Computed values

[r2SCAN] bismuth zirconium oxide BiZr₂O₂ (No. 139), (103) facet: vacuum work function = 3.52 eV
[HSE06] zircon-type scandium(III) phosphate: calculated minimum direct energy gap = 6.99 eV, theoretical density = 3.69 g/cm3, energy relative to the most stable decomposition products = -117 meV per atom; vs measured: density = 3.71 g/cm³ (pretulite, calculated from X-ray cell)
[Eliashberg theory (on r²SCAN's linear response, with PBEsol's spin-orbit correction)] titanium tantalum nitride Ti₃TaN₄ (No. 221), spin-orbit: if heavy: coherence length ξ of the defect-free superconductor from r2SCAN, with any correction for spin-orbit interaction = 22 nm, r2SCAN Fermi-surface spread of the superconducting gap Δk, including any spin-orbit correction = 37 %, λ⟨ω²⟩ (r2SCAN, with any SOC correction) = 1288 meV²
[r²SCAN+U] iron monoxide (No. 15): compression modulus = 162 GPa; vs measured: FeO (wustite, Fm-3m): bulk modulus = 153 GPa (isothermal)
[phonons alone in r²SCAN, at 300 K] Cs2NaS (P63/mmc), spin-orbit: if heavy: resistivity due to phonon scattering at 300 K, calculated with the r2SCAN functional and any correction for spin-orbit interaction = 13.74 μΩ cm, electronic mean free path ℓ at T = 300 K from r²SCAN, with any spin–orbit coupling correction included = 37.8 nm
[r2SCAN] lithium titanium nitride LiTi₆N₈ (No. 225): average volume per atom = 9.6 Å³ per atom
[r²SCAN+rVV10] strontium lanthanum oxide Sr₂LaO₃ (No. 139): smallest principal plasma frequency ħω_p = 3.36 eV, intermediate principal plasma energy normalized to the largest = 1, total solar absorptance of a smooth, flat surface = 50 %, visible light transmittance of a film 10 nm thick = 92 %, LSPR quality factor −ε′/ε″ (λ = 633 nm) = 0.86, optical reflectance for 633 nm light = 45 %
[r²SCAN+rVV10] Cs2ZnSnTe4 (C2/c), temperature: 300: lattice thermal conductivity along the most conductive direction at 300 K (BTE, r2SCAN) = 0.30 W/m-K, average LTC at 300 K excluding isotope scattering, from r2SCAN Boltzmann transport calculations = 0.26 W/m-K, four-phonon contribution to the total scattering rate of heat-carrying phonons at 300 K (BTE, r2SCAN) = 24.7 %, κ-weighted median phonon MFP (r2SCAN, BTE, 300 K) = 7.6 nm, r2SCAN-BTE κl ∥ a at 300 K = 0.28 W/m-K, lattice thermal cond. κ_latt ∥ b (T = 300 K, r2SCAN, Boltzmann eq.) = 0.28 W/m-K
[HSE06] DyHS (P4/nmm) (remark: 4f levels left out): calculated minimum direct energy gap = 0.81 eV
[r²SCAN+rVV10] GeTe₅Zn₄ (No. 156): enthalpy of formation = -0.41 eV/atom
[r2SCAN] Ti-Mn compound TiMn₃ (No. 225): average volume per atom = 14.4 Å³ per atom
[PBEsol] CaW4C4 (I4/m), (100) surface: vacuum work function = 3.43 eV
[HSE06] zinc bismuth antimonide Zn₂BiSb₃ (No. 14): calculated Eg = 0.55 eV
[r2SCAN] Sr-Mg-Bi compound Sr₆Mg₂₃Bi (No. 225): theoretical density = 2.52 g/cm3, energy relative to the most stable decomposition products = 24 meV per atom, cohesive energy Ec = 1.88 eV/atom, electronic density of states at the Fermi level N(EF) = 0.43 per eV per atom
[r²SCAN+rVV10] spinel magnesium thioaluminate: magnetic moment = 0.00 μ_B/atom
[OFR2] V-Co-Ni compound V₂CoNi (No. 139): magnetic moment = 0.00 μ_B/atom
[r2SCAN] uranium trisilicide(111) slab (No. 221): vacuum work function = 3.83 eV
[r2SCAN] B5PS (P63mc): shear modulus G = 131 GPa, modulus of elasticity = 305 GPa
[r²SCANh] TaVO4 (Cmmm): calculated minimum direct energy gap = 2.18 eV, theoretical density = 7.43 g/cm3, energy relative to the most stable decomposition products = 39 meV per atom
[r2SCAN] cadmium zinc manganese sulfide CdZn₃Mn₄S₈ (No. 35): maximum on-site magnetic moment = 4.14 μ_B, μ0M = 0.00 T, energy of the lowest non-ferromagnetic order relative to the ferromagnetic state = -153 meV per magnetic atom
[r2SCAN] rhombohedral perovskite potassium metaniobate(101̄1) slab (remark: may be polar): surface formation energy = 0.91 J/m²
[r2SCAN] Cs6InGaSb4 (P21/m): compression modulus = 11 GPa
[PBEsol] Zr3NbN4 (Pm-3m): ρ(300 K) for 8 nm × 8 nm wire = 26.2 μΩ cm
[r²SCAN, from the Fermi surface] strontium lanthanum titanium nitride Sr₃LaTi₄N₈ (No. 99): average plasma frequency = 2.39 eV
[r²SCAN+rVV10] AuCs₂H₂I(110) slab (No. 123): surface formation energy = 0.19 J/m²
[HSE06] thallium gold sulfide TlAuS (No. 12): calculated Eg = 1.15 eV
[r2SCAN] cesium barium chromium nitride CsBaCrN₃ (No. 64): magnetic moment = 0.00 μ_B/atom
[r2SCAN] Li₃Sb₃SnTe₇ (No. 146): magnetic moment = 0.00 μ_B/atom
[AMSET without the carriers' screening of phonons (r²SCAN's bands fitted to HSE06's, with spin-orbit coupling)] Cu2ZnSiSe2S2 (C2): AMSET-predicted Seebeck coefficient α at 900 K for 10¹⁹ cm⁻³ electron doping = -252 μV K⁻¹, electron POP scattering rate at 900 K (undoped crystal) = 86.1 per ps, relative contribution of polar optical phonons to electron scattering in the pure crystal at 900 K = 91 %
[MPB, on r²SCAN+rVV10 with the gap of HSE06] gallium molybdenum selenide Ga₃Mo₂Se₇ (No. 174): minimum pitch between two waveguides at 1550 nm = 1094 nm
[Boltzmann equation in r²SCAN] chalcopyrite As₂BeSn (No. 122): wave-like tunneling fraction of the lattice thermal conductivity at 300 K from the Boltzmann transport equation with r2SCAN = 0.40 %, anisotropy factor κ_lat(max)/κ_lat(min) at T = 300 K from the BTE with the r2SCAN meta-GGA = 1.11, lattice contribution to the thermal conductivity along the least conducting axis at 300 K, calculated by solving the BTE with the r²SCAN functional = 24.05 W/m-K, mean relative phonon linewidth at 300 K (BTE, r2SCAN) = 0.27 %, r²SCAN-calculated mean κph at 300 K = 25.8 W/m-K
[Boltzmann equation in the hybrid HSE06] cesium silver nickel oxide Cs₂AgNiO₄ (No. 38), temperature: 300: mode-averaged relative phonon linewidth ⟨Γ/ω⟩ (HSE06 + BTE, 300 K) = 5.11 %, relative coherence contribution to the lattice thermal conductivity at 300 K (BTE, HSE06) = 9.15 %